Task: estimate the DFT (PBE) result for a 2D form of CrCl3 (on the lattice of CrBr3).
Answer: average nearest-neighbor distance ⟨dNN⟩ 2.406 angstrom, distance between the outermost atomic planes 2.589 angstrom and average of the 2 shortest interatomic distances from the Cl site 2.406 angstrom

Q: What does DFT (PBEsol) give for YNbO4 in P-4m2 (remark: doubtful: it includes the strain energy of another functional's geometry)?
A: The formation energy from the elements is -3.1 eV atom⁻¹.

Task: estimate the DFT (r2SCAN) result for Mg4GeSiO8 in F-43m.
Answer: theoretical density 3.988 g/cm³, average nearest-neighbor distance ⟨dNN⟩ 1.812 angstrom, lattice parameter along the a axis 8.158 angstrom and average of the 4 shortest interatomic distances from the Ge site 1.771 angstrom

Task: estimate the optB88-vdW result for W3MoC4 in Imm2 (-0.75% uniaxial strain along [100]).
Answer: electronic DOS in a window of about ±0.2 eV centered on the Fermi energy 0.156 states/eV per atom